When an O atom (bonded to 2 In and 2 Zn; 2.79 Å from the defect) at interstitial H (charge +1; as a hydroxyl; nearest metals Zn at 2.4 Å, In at 2.6 Å, Ga at 2.6 Å, In at 2.8 Å and In at 2.9 Å) in amorphous InGaZnO4 (cooled at 270 K/ps) is calculated with r2SCAN (remark: such values missed their lab check; a learned potential made the glass), the C_Q(¹⁷O) is -0.90 MHz and the η (EFG) is 0.86.